Computed values

| Formula | Case | Functional | Remark | Zero-point energy correction [eV] |
|---|---|---|---|---|
| gaseous SbCl2(NHtBu)⁻ | doublet, anion of: (tert-butylamido)dichloroantimony | ωB97X-D3(BJ) | - | 3.813 |
| gaseous ScCl3(PMe3) | name: trichloro(trimethylphosphine)scandium | ωB97X-D3(BJ) | - | 3.245 |
| gaseous TiCl3(dmae) | name: trichloro(2-dimethylaminoethoxo)titanium | ωB97X-D3(BJ) | - | 4.143 |
| gaseous Cr(C6H6)(CO)3 | name: (benzene)tricarbonylchromium | ωB97X-D3(BJ) | - | 3.552 |
| gaseous SbH2(OtBu)⁺ | doublet, cation of: (tert-butoxo)dihydridoantimony | ωB97X-D3(BJ) | the ion is at best metastable | 3.810 |
| gaseous ScPhCl2 | name: dichloro(phenyl)scandium | ωB97X-D3(BJ) | - | 2.523 |
| gaseous Cr(CO)5(PF3) | name: pentacarbonyl(trifluorophosphine)chromium | ωB97X-D3(BJ) | - | 1.480 |
| gaseous V(NtBu)Br3⁻ | doublet, anion of: tribromo(tert-butylimido)vanadium | ωB97X-D3(BJ) | - | 3.528 |
| gaseous MnCp(CO)(PH3) | name: carbonyl(cyclopentadienyl)(phosphine)manganese | ωB97X-D3(BJ) | a ground state's spin is unsure | 3.297 |
| gaseous MoO2Cl2(thf)⁻ | doublet, in loosely held pieces, anion of: dichlorodioxo(tetrahydrofuran)molybdenum | ωB97X-D3(BJ) | - | 3.472 |
| gaseous YH(tBu)2⁻ | doublet, rearranged, anion of: bis(tert-butyl)hydridoyttrium | ωB97X-D3(BJ) | - | 6.580 |
| gaseous BMe2(tBu)⁺ | doublet, cation of: (tert-butyl)dimethylborane | ωB97X-D3(BJ) | - | 5.354 |
| gaseous Ti(GeH3)(NMe2)3⁺ | doublet, cation of: tris(dimethylamido)(germyl)titanium | ωB97X-D3(BJ) | - | 7.438 |